First-principles data

formula, space group, case, functional, remark, result
V₅Al, Cmmm, -, HISS, -, volume 13.3 Å³/atom
CuGeP₂, I4̄2d, +1% biaxial strain in the (001) plane, DFT-HSE06, without LO-TO splitting, top optical phonon 368 cm-1
SnSi₄Ge₂C, Cm, -, optPBE-vdW, -, lowest optical phonon at the zone centre (negative if imaginary) 45.99 cm⁻¹
Ba₂N₂H, C2/c, +1% biaxial strain in the (001) plane, DFT-HSE06, -, computed band gap 0.00 eV